Q: What does SCAN give for Mg<sub>2</sub>HfGeO<sub>6</sub> (space group R3, rhombohedral) (100% unlike-species pairs, R3 ordering) (remark: doubtful: it includes the strain energy of another functional's geometry)?
A: The energy relative to the R3 order with 46% unlike pairs is -2.041 meV/atom.